First-principles data

compound, space group, case, theory, remark, result
gallium phosphide, F-43m, "substitutional Ge on the Ga sublattice at an anti-phase boundary on (110), after in-plane rigid-body translation from the ideal configuration, in the +1 charge state", r2SCAN (VASP), not checked against measurements; the reference site may not be converged, segregation energy at the site closest to the fault plane (negative = bound) -0.409 eV
Mg in place of one Ni atom 0.7 Å below the Si-terminated NiSi2(111) surface, -, Mg relaxes off the site, RPBE on rescaled rev-vdW-DF2 geometries, "the same calculation in rev-vdW-DF2 missed its lab check on pure metals; reference state: metastable, as a structure with a displaced host atom lies lower", ΔE_seg (this site minus the equivalent site at 3.8 Å depth) -1.90 eV
boron nitride, F-43m, "Tl substituting for B at the (111) coherent twin boundary, rotational twin, defect charge q = 0", PBEsol on r2SCAN geometries, not checked against measurements, "segregation energy at the site closest to the fault plane (negative = bound) -0.252 eV; minimum segregation energy among sites near the fault, negative if attractive -0.245 eV"
substitutional C at the Al site 2.1 Å below the Al/Ni-terminated NiAl(110) surface, -, C does not stay on-site when relaxed, r2SCAN+rVV10 on rescaled rev-vdW-DF2 geometries, "the same calculation in rev-vdW-DF2 missed its lab check on pure metals; metastable, as a structure with a displaced host atom lies lower; reference state: metastable, as a structure with a displaced host atom lies lower", ΔE_seg (this site minus the equivalent site at 4.2 Å depth) -0.73 eV
indium phosphide, F-43m, "substitutional Sc on the In site at the (111) intrinsic stacking fault, charge state 0", r2SCAN (VASP), not checked against measurements, "segregation energy at the site closest to the fault plane (negative = bound) -0.054 eV; change in the fault energy per 1% of sites (of the In sites, estimated for a dilute random solution) -1.2 mJ/m²"
aluminum, Fm-3m, Hf substituting for Al at the (111) coherent twin boundary, RPBE on rescaled r2SCAN geometries (VASP), not checked against measurements; the reference site may not be converged, segregation energy at the site closest to the fault plane (negative = bound) -0.048 eV
ruthenium, Fm-3m, substitutional Ta on the Ru site at the (111) intrinsic stacking fault, PBEsol on rescaled r2SCAN geometries (VASP), not checked against measurements, "segregation energy at the site closest to the fault plane (negative = bound) 0.218 eV; minimum segregation energy among sites near the fault, negative if attractive -0.047 eV"
iridium, Fm-3m, substitutional As on the Ir site at the (111) intrinsic stacking fault, PBEsol on r2SCAN geometries, not checked against measurements, segregation energy at the site closest to the fault plane (negative = bound) -0.329 eV
Cu-substituted Mo(111) (one host atom replaced in the top layer), -, -, rev-vdW-DF2, "this method missed its lab check on pure metals; reference state: run without spin, though it may be magnetic", ΔE_seg (this site minus the equivalent site at 5.2 Å depth) -1.62 eV
platinum, Fm-3m, Sn substituting for Pt at the (111) coherent twin boundary, PBEsol on r2SCAN geometries, not checked against measurements, "segregation energy at the site closest to the fault plane (negative = bound) -0.061 eV; minimum segregation energy among sites near the fault, negative if attractive -0.067 eV"
tungsten, Im-3m, Bi replacing W at the peak of the γ-surface path for a 1/2[1-11] displacement on (110), r²SCAN, not checked against measurements, "segregation energy at the site closest to the fault plane (negative = bound) -1.444 eV; change in fault energy per 1% of sites, estimated for a dilute random solid solution -63.6 mJ/m²"
silver, Fm-3m, Rh replacing Ag at the peak of the γ-surface path for a 1/6[11-2] displacement on (111), r²SCAN, not checked against measurements, "segregation energy at the site closest to the fault plane (negative = bound) 0.063 eV; minimum segregation energy among sites near the fault, negative if attractive -0.001 eV; change in fault energy per 1% of sites, estimated for a dilute random solid solution 2.6 mJ/m²"
Ge, Fd-3m, "Te on Ge's site at the coherent twin boundary on (111), charge 0", r2SCAN (VASP), not checked against measurements; the reference site may not be converged; the charge may not stay on the guest; a lower structure may be missing, "segregation energy at the site closest to the fault plane (negative = bound) -0.121 eV; minimum segregation energy among sites near the fault, negative if attractive -0.271 eV; change in fault energy per 1% of sites, estimated for a dilute random solid solution -6.3 mJ/m²"
ruthenium aluminide, Pm-3m, "substitutional Cr on the Al sublattice at an anti-phase boundary on (110), displacement vector 1/2[1-11], after lateral displacement from the ideal structure", r²SCAN, not checked against measurements; the guest's magnetic state differs between sites, segregation energy at the site closest to the fault plane (negative = bound) -0.102 eV
gallium antimonide, F-43m, "Sc substituting for Ga at the (111) coherent twin boundary, rotational twin, defect charge q = 0", r²SCAN, not checked against measurements, "segregation energy at the site closest to the fault plane (negative = bound) -0.064 eV; change in fault energy per 1% of sites, estimated for a dilute random solid solution -1.0 mJ/m²"
zinc telluride, F-43m, "substitutional Ag on the Zn site at the (111) intrinsic stacking fault, charge state -1", PBEsol on r2SCAN geometries, not checked against measurements, "dopant segregation energy at the site closest to the fault plane, taken from the side of the polar fault with the lower dopant energy, negative values meaning segregation is favored 0.005 eV"